{"formula": "a-SiO2 (4.1 OH/nm²)", "case": "reaction [C11H19O2]* + Ru(EtCp)2 → EtCp* + [C11H19O2]Ru(EtCp) (Ru(EtCp)2 = bis(ethylcyclopentadienyl)ruthenium) at a full inhibitor layer of 2,2,6,6-tetramethyl-3,5-heptanedione (enol) (bound by Hthd + OH* → C11H19O2* + H2O; 1.4 per nm²), 1.45 nm² cell, gas at 10 Pa", "xc": "transition-state theory on rev-vdW-DF2//r2SCAN+rVV10", "remark": "not checked against measurements; a structure isn't fully relaxed; from a constrained structure, not a true saddle; one patch of a glass that a learned potential made; the final products' energy is unknown; the reference layer relaxed to a lower form; the slab has a lower form; with estimated vibrations", "log10 of the site-normalized net reaction rate in s⁻¹ at 150 °C, with competing channels neglected": -91.7, "log10 of the site-normalized net reaction rate in s⁻¹ at 250 °C, with competing channels neglected": -74.8, "log10 of the site-normalized net reaction rate in s⁻¹ at 350 °C, with competing channels neglected": -63.3}
{"formula": "amorphous Al2O3 with 7.2 OH per nm²", "case": "reaction O-H* + PH3 → O-PH2* + H2, 1.11 nm² cell, gas at 10 Pa", "xc": "transition-state theory on HSE06-D3(BJ)//r2SCAN+rVV10", "remark": "r2SCAN+rVV10 missed its lab check on sticking probabilities; includes a surface proton's move; one patch of a glass that a learned potential made; other bonds change too; the slab has a lower form", "log10 of the site-normalized net reaction rate in s⁻¹ at 150 °C, with competing channels neglected": -21.4, "log10 of the site-normalized net reaction rate in s⁻¹ at 250 °C, with competing channels neglected": -17.2, "log10 of the site-normalized net reaction rate in s⁻¹ at 350 °C, with competing channels neglected": -14.3, "log10 of the site-normalized net reaction rate in s⁻¹ at 450 °C, with competing channels neglected": -12.2}